DFT results

Task: estimate the DFT (PBEsol) result for the band of the skeletal bend at CH bonded to two C and Hf (mixed with the skeletal bend at Hf bonded to five C and three O; bend of CH bonded to two C and Hf; 2 modes per cell) at the reacting site after the step O-H* + (O)2Hf(C5H5)(NMe2)* → (O)3Hf(C5H5)* + HNMe2 (earlier: HfCp(NMe2)3 binds at O-H and loses NMe2 as HNMe2, then the grafted group loses NMe2 as HNMe2 to another O-H) on SiO2 (amorphous, surface OH: 4.1 nm⁻²) (supercell cross-section 1.5 nm²) (remark: not checked against measurements; one small patch, and a learned potential made the glass; the product may have lower forms; rough, from few k-points).
Answer: absolute IR intensity A per cell (E ∥ surface, both directions summed) 3.4 km/mol

Q: What does r2SCAN+rVV10 give for the band of the bend of OH bonded to Si (one mode per cell) at the reacting site after the step O-H* + MoO2Cl2 → O-MoO2Cl* + HCl on fully passivated Si(100)-2×1 with one OH on each dimer atom along one side of the row and one H on each along the other (supercell cross-section 1.2 nm²) (remark: not checked against measurements; the product may have lower forms)?
A: The surface-normal component of the infrared intensity per cell is 24 km/mol.

Task: estimate the r2SCAN+rVV10 result for the band of the symmetric Si-N stretch of NH bonded to two Si (mixed with the rock of SiH3 bonded to N; skeletal bend at SiH3 bonded to N; one mode per cell) at the reacting site after the step N-H* + SiH3(NiPr2) → N-SiH3* + HNiPr2 on β-Si3N4(0001) with 6.0 NH2 and 6.0 NH per nm² (1.5 nm² cell) (remark: not checked against measurements; the product may have lower forms).
Answer: surface-normal component of the infrared intensity per cell 11 km/mol